Calculated properties

ωB97M-V/SMD//B3LYP-D4 run on wet chemical oxidation of the Si-Si bond in silicon (cluster model Si(SiH3)(OH)2-SiH3) by aqueous HO2⁻, multistep oxidation pathway, [etchant] = 1 M, without additional explicit water (remark: this method missed its lab check; with so few waters the separated reactants lie too high, so the etchant seems too reactive) finished: ΔEel(separated reactants → reactant complex) = -73.4 kJ/mol, ΔEel(separated reactants → TS1, Si–O formation + H transfer) = -55.0 kJ/mol, Eel(adduct intermediate) − Eel(separated reactants) = -84.4 kJ/mol, electronic energy of the second transition state relative to the separated reactants (Si-O forms, Si-Si breaks and O-O breaks) = -63.7 kJ/mol, Eel(product complex) − Eel(separated reactants) = -625.7 kJ/mol
TASK run on V_O near the interface of m-ZrO2 (001) over amorphous SiO2, 0.6 Å from interface 2 in a-SiO2, coordinated by 1 Si and 1 Zr (remark: one site in one model; not converged with the cell's size; the same calculation in HSE06 missed its lab check) finished: defect level (+2/0) measured from the valence band edge of monoclinic ZrO2 = 3.42 eV
r2SCAN+rVV10//rev-vdW-DF2 run on CH3OH* → CH3* + OH* on ruthenium(10-15) with a preadsorbed cymene layer of 0.6 molecules per nm², 1.69 nm² cell, cymene: p-cymene (remark: not checked against measurements; the search may have missed a lower arrangement of the layer) finished: reaction energy for separately adsorbed reactants and products = -1.53 eV
r2SCAN on r2SCAN+rVV10 geometries run on OH-terminated anatase TiO2(001) (4.7 terminal OH nm⁻²), adsorbed product of the step O-H* + O-Ti(C5H5)(NMe2)2* → (O)2Ti(C5H5)(NMe2)* + HNMe2 (earlier: TiCp(NMe2)3 binds at O-H and loses NMe2 as HNMe2), at a coverage of 0.78/nm² (remark: the real surface's full reconstruction is left out; the product may have lower forms) finished: vacuum level (VL) shift due to the adsorbate, referenced to the adsorbate-free surface = -0.63 eV
r2SCAN+rVV10 run on AbC CaB stacking of parallel MgCl2 on PtS2, stacking order: bottom → top, anions: uppercase, in-plane lattices: strained to match (remark: not checked against measurements) finished: E − E(AbC AbC) = 55.37 meV per unit cell, van der Waals gap (distance between facing atomic planes) = 3.726 angstrom, electrostatic potential jump from the vacuum below to the vacuum above = 59.8 mV
RPBE run on Ti diffusion along the Σ7 (321)[-111] symmetric tilt grain boundary in fcc Al (remark: the same calculation in r2SCAN missed its lab check) finished: activation energy for migration of the Ti interstitial or interstitialcy along [-111] = 1.11 eV, activation energy for migration of the Ti interstitial or interstitialcy along [1-45] = 1.11 eV
PBEsol run on H-passivated Si(100)-2×1 surface made up of H–Si–Si–H dimers, band of the skeletal bend at Mo bonded to three N and Si (mixed with the skeletal bend at C bonded to three C and N; the higher in wavenumber of 2 such; 2 modes per cell) at the reacting site after the step Si-H* + Mo(NtBu)2(NMe2)2 → Si-Mo(NtBu)2(NMe2)* + HNMe2, cell area 1.2 nm² (remark: the product may have lower forms) finished: intensity-weighted mean harmonic frequency = 506 1/cm
DD-PBE0 on HSE06 geometries run on rutile SnO2 in P42/mnm, Al on Sn's site next to Sb on Sn's site, charge +1, spin 1/2, about C1 symmetry, nucleus: Sb with 6 O at 1.99 to 2.02 Å, part of the defect, 4.14 Å from the atom with the most spin (remark: the isotropic part lacks core polarization) finished: isotropic ¹²¹Sb hyperfine coupling constant = -4.95 MHz, anisotropic ¹²¹Sb hyperfine constant b (A∥ = a + 2b) = 0.25 MHz
HSE06-D3(BJ)//r2SCAN+rVV10 run on bulk PdCl2 in Pnnm, etch reaction PdCl2(s) + 2 C2H6(g) → Pd(C2H5)2(g) + 2 HCl(g) (remark: only r2SCAN+rVV10 has a lab check's verdict) finished: overall reaction energy per atom removed = 4.34 eV
PBE0-D3(BJ)//ωB97X-D3(BJ) run on gas-phase addition W((CH3)3CN)2(N(CH3)2)2 + H2 → WH((CH3)3CNH)((CH3)3CN)(N(CH3)2)2 (remark: not checked against measurements) finished: ΔH of reaction at 298 K = 17.7 kJ/mol
DD-r2SCAN run on monoclinic InGaZnO4 in P2/m, vacancy–hydrogen defect pair (V_In–H_i), cations ordered, In site, first shell of 6 O with mean distance 2.19 Å, m_tot = 2 μB at q = +2 and 1 μB at q = +1 (remark: the same atoms are lower as another defect; such values missed their lab check) finished: Eem for electron capture at q = +2 (vertical, if radiative) = 0.62 eV, vertical photoionization energy for hole emission from charge state +2 = 3.46 eV
PBEsol ΔSCF on r2SCAN+rVV10 geometries run on (1-102) face of alpha-phase Al2O3, hydroxylated to 4.1 terminally bound and 4.1 bridge-bonded OH per nm², C atom (in C5H7O2; bonded to 3 H and C; one of 2 alike) of reacted acetylacetone (enol) (split into C5H7O2 (on Al) and H (on O)), at a coverage of 0.82/nm² (remark: other products may be lower) finished: C 1s binding energy (referenced to the vacuum level of the adsorbate-free surface, calibrated to one measured line) = 290.11 eV
RPBE//rev-vdW-DF2 run on H2O* → OH* + H* over the clean Al-terminated D023-ZrAl3(110) surface finished: barrier height from the adsorbed reactant to the transition state = 0.46 eV, apparent activation energy relative to the gas-phase reactant = 0.16 eV
r2SCAN+rVV10 run on amorphous phase of GeS2, reaction Ge-S + HCl → Ge-Cl + H-S of one molecule with one Ge-S bond, a single typical 2.21 Å bond between the attacked Ge (bound to 4 S) and the leaving S (bound to 2 Ge, bond angle 98°) (remark: this method missed its lab check on reaction energies; a learned potential made the glass; other bonds change too) finished: reaction energy relative to the gas-phase molecule and the pristine glass (negative = exothermic) = 0.05 eV
r2SCAN run on a-In–Ga–Zn–O with cation ratio In:Ga:Zn = 5:1:3, In atom (bonded to 6 O; 3.48 Å from the defect) at an O vacancy with one H 3.8 Å away (charge -1; as H on metal; the missing O was bonded to 1 Ga and 2 Zn; the metals nearest to the vacant site are In at 1.6 Å, In at 1.8 Å, Zn at 1.9 Å, Zn at 3.5 Å and In at 3.6 Å) (remark: such values missed their lab check, which had only other elements; a learned potential made the glass; it may ionize in a larger cell; metals trap two of the electrons, and in HSE06 such forms are almost never as stable as charge +1) finished: C_Q (e²qQ/h) of ¹¹⁵In = 263 MHz, η (EFG) = 0.54
PBE0-D3(BJ)//ωB97X-D3(BJ) run on reactant adduct in the vapor-phase ligand-exchange step MoH3Cl + AlH3 → MoH4 + AlH2Cl, triplet electronic state (remark: not checked against measurements) finished: enthalpy relative to the separated reactants at 298 K = -177.2 kJ/mol
PBEsol run on tungsten diffusion in bulk face-centered cubic rhodium (remark: the same calculation in r2SCAN missed its lab check) finished: activation enthalpy of diffusion, including any defect formation enthalpy = 4.44 eV
r2SCAN on HSE06 geometries run on 4H-SiC in P63mc, chlorine–titanium defect pair (Cl_C–Ti_Si), 4H polytype, charge -1, spin 1, on the quasi-cubic site of C and the quasi-cubic site of Si, about Cs symmetry, nucleus: Si with 4 C at 1.81 to 1.91 Å, 3.17 Å from the atom with the most spin, mean of 4 alike finished: spin density integrated over the atom's Voronoi cell = 0.015 electrons
r2SCAN ΔSCF run on W(110)/m-HfO2(010)/W(110) MIM structure with 5.6 added oxygen atoms per nm², W atom (bonded to 1 H at 1.90 Å, 1 O at 2.30 Å and 7 W at 2.63 to 3.12 Å; bonded to the added H; in the electrode's outer plane) at interstitial H (1.3 Å outside the electrode's outer plane) in a stack (remark: atoms' shifts narrowly missed their lab check; one small model of the interface) finished: W 4f7/2 BE (vs. EF, calibrated to one measured line) = 31.12 eV, W 4f core-level shift (CLS) referenced to the mean binding energy within the electrode in the absence of the defect = 0.03 eV
G0W0@ωB97X-D3(BJ)//ωB97X-D3(BJ) run on gaseous MoCl2(CO), name: carbonyldichloromolybdenum (remark: not checked against measurements; a ground state's spin is unsure) finished: EB of occupied level 19 (numbered from the HOMO, degenerate levels grouped) = 36.5 eV
r2SCAN run on amorphous ternary oxide containing indium and gallium in a mole ratio of 1 to 2, O atom (bonded to 1 In and 2 Ga; 2.54 Å from the defect) at an O vacancy holding two H (charge 0; as two H on metals; the missing O was bonded to 2 In and 1 Ga; nearest metals Ga at 1.9 Å, Ga at 2.7 Å, In at 2.9 Å, Ga at 3.2 Å and In at 3.3 Å) (remark: not checked against measurements; a learned potential made the glass; with the core hole its sign may differ) finished: initial-state oxygen 1s core-electron binding energy minus its mean value in the film without defects = -0.33 eV, O 1s binding energy shift without final-state effects, relative to the same atom in the absence of the defect = -0.17 eV
ωB97X-D3(BJ) run on bimolecular gas-phase exchange Mo(CH2CHCH2)4 + AlH3 → MoH(CH2CHCH2)3 + AlH2(CH2CHCH2) finished: length of the first reactant's molybdenum–carbon bond undergoing reaction = 2.29 angstrom, Mo–C Mayer bond order in the first reactant (reacting bond) = 1.93, Mo Hirshfeld charge (first reactant) = 0.48 e, separation between the Al and H atoms of the second reactant's reacting bond = 1.59 angstrom, Mayer bond order of the second reactant's reacting aluminum–hydrogen bond = 0.95, aluminum partial charge in reactant 2 (Hirshfeld scheme) = 0.49 e
r2SCAN on r2SCAN+rVV10 geometries run on bare CoSi2(111), ending in a Si-Co-Si trilayer, Ti atom (bonded to 4 Br, and to Co and 3 Si of the surface) of intact adsorbed TiBr4, coverage 0.91 per nm² (remark: partly dissociated, with a bond stretched by over 18%; at best metastable, as a reacted form is lower) finished: Bader charge on Ti in the ground state = 1.65 e, atoms-in-molecules (AIM) charge on Ti with the core vacancy present and its charge counted = 1.26 e, increase in the adsorbate's Bader electron population with the core hole (an overestimate of the charge transfer) = 1.24
r2SCAN run on amorphous ternary oxide containing gallium and zinc in a mole ratio of 1 to 5, O atom (neighbours Ga at 1.86 Å (which has 3 O), Ga at 1.90 Å (4 O), Zn at 2.07 Å (5 O), Zn at 2.46 Å (5 O); 2.83 Å from the defect) at an O vacancy holding one H (charge 0; as H on metal; the missing O was bonded to 1 Ga and 2 Zn; nearest metals Zn at 1.6 Å, Ga at 1.9 Å, Zn at 1.9 Å, Zn at 3.1 Å and Zn at 3.5 Å) (remark: a learned potential made the glass; it may ionize in a larger cell; this form is never the stable one in HSE06) finished: integrated s spin density within the atom's PAW sphere = 0.007 electrons, p component of the local spin magnetization in the PAW sphere = 0.063 electrons
ωB97M-V/C-PCM//B3LYP-D4 run on the aqueous cleavage of the Si-N bond of Si(OH)2F-NHSiH3 (a cluster model of silicon nitride) by H2F3⁻, 3 further explicit waters, etchant at 1 mol/L, associative path (remark: this method missed its lab check; the change with temperature is unreliable; ωB97M-V's Si-N barriers are far below those from measured etch rates) finished: log10 of the Eyring rate constant per bond (s⁻¹) at 80 °C and 1 M etchant = 3.8
rev-vdW-DF2 run on the transition state for diffusion of N into the Co/Si-terminated CoSi(100) surface, the most weakly bound atom of an adsorbed layer of 5.1 N atoms/nm² (4 per cell), with the others left on the surface, between its most stable site on the surface and that up to 2.15 Å deep (remark: the saddle leads to a state with a displaced host atom) finished: N height above the topmost atoms of the clean surface = 0.34 angstrom, shortest d(N–Si) = 1.72 angstrom, shortest d(N–Co) = 1.99 angstrom, nearest-neighbor N–N distance between this atom and the rest of the layer = 2.65 angstrom, Bader effective charge of N = -1.76 e
r2SCAN run on a-In–Ga–Zn–O with cation ratio In:Ga:Zn = 10:1:1, O atom (neighbours In at 2.10 Å (which has 4 O), In at 2.11 Å (6 O), In at 2.12 Å (5 O), Zn at 2.49 Å (5 O); 3.54 Å from the defect) at an O vacancy holding one H (charge 0; as H on metal; the missing O was bonded to 2 In and 1 Ga; nearest metals In at 2.1 Å, Ga at 2.2 Å, In at 2.4 Å, Zn at 3.8 Å and In at 3.9 Å) (remark: a learned potential made the glass; it may ionize in a larger cell; this form is never the stable one in HSE06) finished: integrated s spin density within the atom's PAW sphere = 0.005 electrons, p component of the local spin magnetization in the PAW sphere = 0.062 electrons
HSE06 run on interface-adjacent O vacancy for o-Hf0.5Zr0.5O2(100) on a-Al2O3, d = 2.3 Å from interface 1 into a-Al2O3, local coordination 3 × Al (remark: one site in one model; this method missed its lab check) finished: isotropic part of the 27Al hyperfine tensor at the atom with the largest spin, charge state +1 = 526.5 MHz
BEEF-vdW on rev-vdW-DF2 geometries run on clean AlN(10-10), ordered monolayer of the phosphonic acid C11H25O3P (R-PO(OH)2 → RPO3H* + H*, R = undecyl, H* on a surface anion), 4.32 molecules per square nanometre, with 2 in the computational cell (remark: this kind of calculation missed its lab check; such changes were mostly too negative; protons moved, so the layer isn't quite the equation's product; the molecules pull a cation off the surface, and may etch it) finished: WF shift vs. uncoated substrate (flat-band vacuum-level step) = -0.53 eV
r2SCAN run on amorphous In-Zn oxide (In:Zn = 1:2), Zn atom (with a share of the trapped electrons; neighbours O at 1.92 and 1.98 Å; nearest metal Zn at 2.40 Å; 2.07 Å from the defect) at an O vacancy holding one H (charge -1; as H on metal; the missing O was bonded to 1 In and 3 Zn; nearest metals Zn at 1.9 Å, Zn at 2.1 Å, In at 2.3 Å, Zn at 2.4 Å and Zn at 2.8 Å) (remark: a learned potential made the glass; it may ionize in a larger cell; metals trap two of the electrons, and in HSE06 such forms are almost never as stable as charge +1) finished: ns(defect) − ns(no defect) within the same atom's sphere = 0.11
ωB97M-V with measured sublimation enthalpies and rev-vdW-DF2's formation energy of the solid run on reaction Mo((CH3)3CN)2(N(CH3)2)2(g) + Si2H6(g) → MoSi2(s) + (CH3)3CNH2(g) + CH3C(CH2)CH3(g) + 2 CH3NCH2(g) + 7/2 H2(g) + 1/2 N2(g) (remark: this method missed its lab check) finished: ΔH_rxn(298 K) = -1.46 eV
r2SCAN+rVV10//rev-vdW-DF2 run on *(CH3)3CNH2 → *(CH3)3CNH + *H on Mo(110) predosed with chlorine to 8.0 atoms nm⁻², surface cell area 1.12 nm² (remark: the same calculation in rev-vdW-DF2 missed its lab check on clean surfaces' barriers; the layer rearranges into a higher form than its reference, and a lower one may exist) finished: barrier height from the adsorbed reactant to the transition state = 1.08 eV, apparent activation energy relative to the gas-phase reactant = 0.71 eV, change in transition-state energy from the clean surface, with both energies relative to the gas = 1.52 eV